DFT results

ωB97M-V//ωB97X-D3(BJ) run on gaseous TeMe(SiH3), name: methyl(silyl)tellurium finished: change in the cation's energy on relaxing from the neutral's geometry = -0.17 eV
B3LYP-D4/C-PCM with no outer waters run on [BiF3(H2O)2](aq), distorted square pyramidal, singlet finished: shortest bond length from Bi to F = 2.105 Å, longest bond length from Bi to F = 2.145 Å, bond length from Bi to water = 2.628 Å
transition-state theory on optB88-vdW//r2SCAN+rVV10 run on amorphous HfO2 film surface with an areal OH density of 6.7/nm², reaction Ru(tmm)(CO)3 → Ru(tmm)(CO)2* + CO (Ru(tmm)(CO)3 = tricarbonyl(trimethylenemethane)ruthenium), 1.19 nm² cell, gas at 10 Pa (remark: r2SCAN+rVV10 missed its lab check on sticking probabilities; one patch of a glass that a learned potential made; with estimated vibrations) finished: log10 of the net rate per site in s⁻¹, ignoring competing reactions (150 °C) = -8.1, log10 of the net rate per site in s⁻¹, ignoring competing reactions (250 °C) = -6.6, log10 of the net rate per site in s⁻¹, ignoring competing reactions (350 °C) = -5.6, log10 of the net rate per site in s⁻¹, ignoring competing reactions (450 °C) = -4.9
ωB97X-D3(BJ) run on gaseous SbH2Me⁺, doublet, cation of: dihydrido(methyl)antimony finished: Hirshfeld charge on the Sb atom = 0.73 e, Hirshfeld charge on each lone H on the central Sb = 0.05 e, Hirshfeld charge on the methyl ligand = 0.17 e, Hirshfeld spin population on the Sb atom = 0.79, Hirshfeld spin population on each lone H on the central Sb = 0.05, Hirshfeld spin population on the methyl ligand = 0.11
PBEsol on r2SCAN+rVV10 geometries run on TiO2:Al (rutile, 2 Al_Ti + 1 V_O in 16 f.u.), lowest arrangement found, (101) film strained 50% of the way to the lattice of MoO2, space group P1, the ideal rutile cell's axes (remark: this method missed its lab check; the rutile cell can't hold a distortion that may lower it; for one orientation of the dopants) finished: optical permittivity along a = 5.93, optical permittivity along b = 6.07, optical permittivity along c = 7.52
LAK on r2SCAN geometries run on amorphous In-Ga-Zn-O (In:Ga:Zn = 2:2:1), O atom (bonded to 1 In and 2 Ga at 1.88 to 2.08 Å), defect-free, quenched sample 7 (remark: such values missed their lab check; a learned potential made the glass) finished: quadrupole coupling C_Q of ¹⁷O = 2.99 MHz
DFT (PBEsol) run on wurtzite Al0.75Sc0.25N with Gd on 8.33% of the cation sites, stress-free, one quasi-random Al32Sc12Gd4N48 cell (remark: not checked against measurements) finished: lattice constant a = 3.291 Å, lattice constant c = 5.033 Å
r2SCAN+rVV10 run on cluster of 5 Mo atoms on Ru(0001) precovered with 0.25 ML of O at hcp sites in a (2×2) pattern, lowest form found, unreacted with the surface (remark: this method missed its lab check; a larger cell may hold a lower, longer shape; rests on an intact structure that is metastable against reacting with the surface; the slab's magnetism may be an artefact) finished: binding energy per atom against isolated adatoms (positive if bound) = 0.84 eV, energy to detach one atom as an isolated adatom = 1.07 eV, energy per atom relative to the bulk metal = 1.45 eV, binding energy per atom against free atoms (positive if bound) = 4.54 eV, energy to split into adsorbed clusters of 3 and 2 atoms = 1.22 eV